First-principles data

Within r2SCAN, Ag1 Ca3 Ga3 Ge2 in P-62m, No. 189 is found to have a bulk modulus B of 60 GPa.

Within r2SCAN, Al1 Am3 Co1 S7 in P6$_{3}$, No. 173 is found to have a plasma frequency of 0.49 eV, a √⟨v_F²⟩ of 0.55 ×10⁵ m/s, a figure of merit ρ$_{0λ}$ of 126 ×10⁻¹⁶ Ω m², a minimum plasma frequency of 0.47 eV, a max. plasma freq. of 0.51 eV and a ρ × λ (best axis) of 105 ×10⁻¹⁶ Ω m².

Within r2SCAN, Ca8 Cr3 N8 in C2/m, No. 12 is found to have a logarithmic volume derivative of the magnetic moment of 1.12 and a bulk modulus of elasticity of 79.7 GPa.

Within r²SCAN+U, Mn1 Ni2 O24 P6 V3 in P1, No. 1 is found to have a Mn local moment of 3.30 μB.

Ac1 Ge1 N5 Th2 in I4/mcm, No. 140 was studied in r2SCAN, where its m$_{n}$* parallel to the (001) plane equals 0.64 m0 and its m$_{e}$*[001] equals 7.8 m0.

Ba2 Cr1 Np1 O6 in Fm-3m, No. 225 was studied in r²SCAN+U, where its magnetisation μ$_{0M}$ equals 0.082 T.

Ca3 Ga3 Rh1 in C2/m, No. 12 was studied in r2SCAN (remark: metallic, and in good metals electrons carry most of the heat), where its B/G equals 2.16, its longitudinal sound velocity equals 4.33 km/s, its transverse sound velocity equals 2.31 km/s, its Debye-averaged speed of sound equals 2.59 km/s, its Debye characteristic temperature equals 269 K and its κ$_{min}$ equals 0.61 W m-1 K-1.

Cl5 In2 Mg1 Na1 in Cmc2$_{1}$, No. 36 was studied in r²SCAN+rVV10, where its mean Bader basin volume V$_{Bader}$ of Na equals 9.6 Å^3, its mean Bader basin volume V$_{Bader}$ of Mg equals 5.6 Å^3, its mean Bader basin volume V$_{Bader}$ of In equals 31.3 Å^3 and its mean Bader basin volume V$_{Bader}$ of Cl equals 31.8 Å^3.

Br2 Cs2 F2 Pd1 in Pmm2, No. 25 was studied in r2SCAN, where its r2SCAN E$_{g}$ w/o SOC equals 1.71 eV.

Ba3 O9 W1 Y2 in P-3m1, No. 164 was studied in r2SCAN, where its mean Bader basin volume V$_{Bader}$ of Ba equals 23.7 Å^3, its mean Bader basin volume V$_{Bader}$ of Y equals 11.9 Å^3, its mean Bader basin volume V$_{Bader}$ of W equals 8.5 Å^3 and its mean Bader basin volume V$_{Bader}$ of O equals 14.4 Å^3.

B2 Pr1 Ru2 in Fddd, No. 70 was studied in r2SCAN, where its electronic DOS at the Fermi energy equals 0.41 per eV per atom.

As2 Pd1 Y2 in P6$_{3}$mc, No. 186 was studied in r2SCAN, where its elastic stiffness C11 equals 173 GPa, its elastic stiffness C12 equals 90.2 GPa, its elastic stiffness C13 equals 63.8 GPa, its elastic stiffness C33 equals 104 GPa and its elastic stiffness C44 equals 53.4 GPa.